Calculated properties

| Crystal | System | Functional | Remark | Mean initial-state O 1s binding-energy shift (relative to the same atoms without the defect) [eV] |
|---|---|---|---|---|
| a-In–Ga–Zn–O with cation ratio In:Ga:Zn = 2:1:3 | 13 O atoms (those within 4 Å of the defect) at an O vacancy (charge +2; the missing O was bonded to 1 In, 1 Ga and 2 Zn; nearest metals Zn at 2.2 Å, Ga at 2.3 Å, Zn at 2.4 Å, In at 2.6 Å and Zn at 3.4 Å) | r2SCAN | not checked against measurements; a learned potential made the glass; without the cell's charged background, about 0.2 eV higher per unit of positive charge | 0.29 |
| amorphous In-Ga-Zn oxide (In:Ga:Zn = 1:1:2) | 11 O atoms (those within 4 Å of the defect) at an O vacancy holding one H (charge +1; as H on metal; the missing O was bonded to 1 Ga and 3 Zn; nearest metals Zn at 1.8 Å, Zn at 1.8 Å, Zn at 2.2 Å, Ga at 2.7 Å and Zn at 3.3 Å) | r2SCAN | not checked against measurements; a learned potential made the glass; without the cell's charged background, about 0.2 eV higher per unit of positive charge | 0.16 |
| a-Ga-Zn-O (cation ratio Ga:Zn = 1:1) | 20 non-hydroxyl O atoms (those within 4 Å of the defect) at an O vacancy holding two H (charge +2; as one H on metal and a hydroxyl; the missing O was bonded to 2 Ga and 1 Zn; nearest metals Ga at 1.8 Å, Zn at 2.2 Å, Ga at 2.9 Å, Zn at 3.1 Å and Ga at 3.2 Å) | r2SCAN | not checked against measurements; a learned potential made the glass; without the cell's charged background, about 0.2 eV higher per unit of positive charge | 0.16 |
| a-In-Zn-O (cation ratio In:Zn = 1:5) | 12 O atoms (those within 4 Å of the defect) at an O vacancy (charge +2; the missing O was bonded to 3 In and 1 Zn; nearest metals In at 2.3 Å, In at 2.4 Å, In at 2.7 Å, Zn at 2.8 Å and Zn at 3.2 Å) | r2SCAN | not checked against measurements; a learned potential made the glass; without the cell's charged background, about 0.2 eV higher per unit of positive charge | 0.22 |
| a-In-Ga-O (cation ratio In:Ga = 1:5) | 13 O atoms (those within 4 Å of the defect) at an O vacancy (charge 0; the missing O was bonded to 1 In and 2 Ga; nearest metals In at 1.8 Å, Ga at 1.8 Å, Ga at 3.0 Å, Ga at 3.1 Å and Ga at 3.5 Å) | r2SCAN | not checked against measurements; a learned potential made the glass | -0.16 |
| amorphous InGaZnO4 (cooled at 3 K/ps) | 13 O atoms (those within 4 Å of the defect) at an O vacancy (charge +2; the missing O was bonded to 3 Ga; nearest metals Ga at 1.6 Å, Ga at 2.1 Å, Ga at 2.7 Å, Ga at 2.7 Å and In at 3.2 Å) | r2SCAN | not checked against measurements; a learned potential made the glass; includes a lasting rearrangement of the glass; without the cell's charged background, about 0.2 eV higher per unit of positive charge | -0.02 |
| a-In-Ga-O (cation ratio In:Ga = 3:1) | 13 O atoms (those within 4 Å of the defect) at interstitial H (charge -1; as H on metal; nearest metals Ga at 1.6 Å, Ga at 2.9 Å, In at 2.9 Å, In at 3.0 Å and Ga at 3.2 Å) | r2SCAN | not checked against measurements; a learned potential made the glass; usually not the lowest form at this charge; without the cell's charged background, about 0.2 eV higher per unit of positive charge | -0.14 |